Simulation summary

formula	symmetry	system	functional	result
Cu3Ba2S5	Cmmm	+1% biaxial strain in the (001) plane	WC	DOS within ~0.2 eV of E_F 0.386 states/eV per atom; ΔE vs. the undeformed cell 2.574 meV/atom; mean in-plane stress (negative in compression) 1.750 GPa
InCuNi2	P4/mmm	-	vdW-DF3-opt2	DOS within ~0.2 eV of E_F 0.336 states/eV per atom; avg. Fermi velocity v_F 4.443 10⁵ m/s